Computed values

amorphous InGaZnO4, Zn atom (with a share of the trapped electrons; neighbours O at 1.89 and 2.01 Å; nearest metal Ga at 2.48 Å; 1.63 Å from the defect) at an O vacancy (charge 0; the missing O was bonded to 1 Ga and 2 Zn; nearest metals Zn at 1.6 Å, Ga at 1.7 Å, Zn at 1.8 Å, Zn at 2.7 Å and Zn at 3.3 Å) by HSE06 on r2SCAN geometries (remark: such values missed their lab check; a learned potential made the glass) -> quadrupole coupling C_Q of ⁶⁷Zn 41.8 MHz, field-gradient asymmetry η 0.31